Calculated properties

compound	symmetry	case	method	result
tetragonal K2Zn21Se22	P-4m2	-	r2SCAN+rVV10	bulk modulus 61 GPa
Ag3B5O9	P212121	-	HSE06	computed band gap 3.25 eV
NaSc2Ti4Nb4N11	P-3m1	(0001) surface, slab: large	r2SCAN	adsorption energy of O by r2SCAN 1.20 eV
orthorhombic AuO2	Pnma	(001) face	r2SCAN+rVV10	surface energy 0.54 J/m2